With r2SCAN, we obtain for RbNa2AsCl6 in R-3 (remark: doubtful) a hole mass (harmonic mean over directions) of 6.495 m_e.
Calculations on AgZnGaTe3 in P1 with HSE06 (remark: doubtful) yield a hole mass (harmonic mean over directions) of 0.232 m_e.
Calculations on monoclinic Al4Se5S in Cm, monoclinic with rVV10 yield a hole mass (harmonic mean over directions) of 0.530 m_e, a shear modulus (Hill average) of 19.12 GPa, a Young's modulus (Hill average) of 49.18 GPa, a highest zone-centre vibration of the computed cell of 424.6 cm⁻¹, an energy of mixing from Al2S3 and Al2Se3 in the Cmc21 structure of 8.901 meV/atom and a Poisson's ratio (Hill average) of 0.286.
Calculations on Ba2Bi2O2Te3 in C2/m with r2SCAN yield a hole mass (harmonic mean over directions) of 0.338 m_e.
With HSE06, we obtain for rhombohedral CsScS2 in R3m, rhombohedral (remark: doubtful) a hole mass (harmonic mean over directions) of 0.580 m_e.
With PBEsol, we obtain for trigonal Cs2SeO3 in P-3m1, trigonal (remark: doubtful) a hole mass (harmonic mean over directions) of 2.552 m_e.
With HSE03, we obtain for AgCrP2S6 in P2/c (remark: not the ground state; doubtful) a hole mass (harmonic mean over directions) of 1.694 m_e.
With AK13, we obtain for monoclinic CoIrSb2P2 in Pc, monoclinic a hole mass (harmonic mean over directions) of 0.421 m_e.